A Cd-on-In substitution in ZnIn₂ [Fm3̄m, No. 225] (1 of 16 replaced) was studied in vdW-DF-cx (remark: doubtful), where its average DOS within approximately ±0.4 eV of the Fermi level equals 0.346 states/eV per atom.
An Ag-on-Sn substitution in NiAs-type SnCu (1 of 16 replaced) was studied in DFT-r2SCAN, where its average DOS within approximately ±0.4 eV of the Fermi level equals 0.302 states/eV per atom.
Within DFT-PBEsol, a Pb-on-Ta substitution in Ta₂Si [I4/mcm, No. 140] (1 of 16 replaced) is found to have an average DOS within approximately ±0.4 eV of the Fermi level of 0.585 states/eV per atom.
Within DFT-HSE06, Hf₃Zr₃MnSn₂ [P6̄2m, No. 189] is found to have an average DOS within approximately ±0.4 eV of the Fermi level of 0.697 states/eV per atom.